DFT results

Ti6TeS [C2/m], 2 + 2 superlattice by PET-OMAD-S (machine-learned potential) → B$_0$ 126 GPa
CrAu5 [Cmmm] by PET-OMat-S (machine-learned potential) → B$_0$ 121 GPa
Co2PtPdCuSi [P-4m2], 2 + 2 superlattice by MACE-MPA-0 (machine-learned potential) → B$_0$ 136 GPa
MgAsP [I212121], 1 + 1 superlattice by HSE06 hybrid DFT → B$_0$ 45 GPa